Crystal  Symmetry  Case  Functional  Result
YPtBi  F-43m  -4.5% biaxial strain in the (111) plane  DFT (PBEsol)  elastic strain energy 59.01 meV/atom; average in-plane stress (σ_xx + σ_yy)/2 (tensile > 0) -8.945 GPa
KFe2As2  #139  -  SCAN  net magnetic moment μ 0.48 μB per atom